With r²SCAN with the gap of HSE06, with independent particles, we obtain for zinc antimonate [P4_2/mnm, no. 136] (gap: HSE06, wavelength: 275, period: 100, width: 30, height: 150) an index of refraction of the film at 275 nm of 2.21 and a film k at 275 nm of 0.20.